Calculated properties

We ran PBEsol on GeSn3Si2N8 (space group C2) (-1.5% biaxial strain in the (001) plane) and found that its lattice constant a is 9.614 Å, its b-axis lattice constant is 7.032 Å, its lattice parameter c is 6.769 Å, its mass per unit volume is 5.892 g cm⁻³, its mean NN distance is 1.810 Å and its shortest Sn nearest-neighbour distance is 2.009 Å.
When MoSiC2 (space group P-4m2) is calculated with LAK, the near-Fermi-level density of states (DOS, window half-width ≈ 0.2 eV) is 0.725 states/eV per atom and the mean Fermi speed is 3.569 10⁵ m/s.
When lead titanium tin oxide (Pb2TiSnO6) (space group Pmm2) (under biaxial strain of -0.75% in the (001) plane) is calculated with PBEsol, the hole effective mass (harmonic mean over directions) is 0.542 m_e, the elastic strain energy is 1.135 meV atom⁻¹ and the direction-averaged in-plane stress σ_ip (positive for tension) is -1.686 GPa.
When indium gallium oxide (InGa3O6) (space group Cm) (under biaxial strain of +1.5% in the (001) plane) is calculated with GFN1-xTB (tight binding), the elastic strain energy is 3.834 meV atom⁻¹ and the direction-averaged in-plane stress σ_ip (positive for tension) is 3.375 GPa.
We ran WC on a two-dimensional (2D) nanosheet of Sc4S3Se3 and found that its conduction band minimum below the vacuum level is 5.01 eV.
We ran PBEsol on Li4Cl3Br (space group C2/m) (-1.5% biaxial strain in the (001) plane) and found that its volume is 16.8 Å3/atom.
When PtGe4STe4 (space group Cm) is calculated with LDA (remark: doubtful: it includes the strain energy of another functional's geometry), the formation energy per atom is -0.05 eV/atom.
When CdTiPAs (space group R3m) (under biaxial strain of -1% in the (0001) plane) is calculated with PET-MAD-S 1.6 (machine-learned potential), the lowest optical phonon frequency at Γ (imaginary shown as negative) is 50.73 1/cm.
When Mo2SeTe3 (space group P3m1) is calculated with rev-vdW-DF2, the formation energy per atom is -0.27 eV/atom.
When Sn6C5Ge (space group P31m) is calculated with PBE, the formation energy per atom is 0.74 eV/atom.
When LaScInBiO6 (space group Pm) is calculated with LDA (remark: doubtful), the electron band mass is 1.41 m_e.
When intermetallic LiRuZn2 (space group Fm-3m) (with the lattice vectors of ScRuZn2) is calculated with PBE (remark: doubtful), the near-Fermi-level density of states (DOS, window half-width ≈ 0.2 eV) is 0.554 states/eV per atom.